| Formula | Symmetry | System | Functional | Result |
|---|---|---|---|---|
| La3GeSeS | C2, no. 5 | - | DFT-HSE06 | volume per atom 28 Å^3/atom |
| TaAu5 | C2/m, no. 12 | - | vdW-DF3-opt1 | volume per atom 17 Å^3/atom |
| Ni2Ag2Zn | I4/mmm, no. 139 | - | DFT-PBEsol | density of states N(E) averaged over approximately E_F ± 0.2 eV 0.397 states/eV per atom; VRH shear modulus G 51.05 GPa; E_VRH 137.8 GPa; C11 215.9 GPa; C12 102.4 GPa; C13 141.1 GPa |
| MgCdTe2 | P-4m2, no. 115 | +1.2% biaxial strain in the (001) plane | AM05 | strain energy 1.121 meV atom⁻¹; direction-averaged in-plane stress σ_ip (positive for tension) 0.448 GPa |